Simulation summary

Calculations on the Lu + Lu system (two neutral atoms in free space) (collision: head-on, energy: CM frame, electronic state: lowest found) with scalar-relativistic CCSD(T) (remark: not checked against measurements) yield a distance of closest approach (at 1 eV) of 2.250 Å, a distance of closest approach (at 3 eV) of 2.041 Å, a distance of closest approach (at 10 eV) of 1.749 Å, a distance of closest approach (at 30 eV) of 1.474 Å and a distance of closest approach (at 100 eV) of 1.194 Å. Calculations on a free pair of neutral lutetium and rhenium atoms (collision: head-on, energy: CM frame, electronic state: lowest found) with scalar-relativistic Hartree-Fock (remark: not checked against measurements; lacks spin-orbit coupling, which matters here) yield a distance of closest approach (at 3 eV) of 2.038 Å, a distance of closest approach (at 10 eV) of 1.729 Å, a distance of closest approach (at 30 eV) of 1.466 Å and a distance of closest approach (at 100 eV) of 1.199 Å.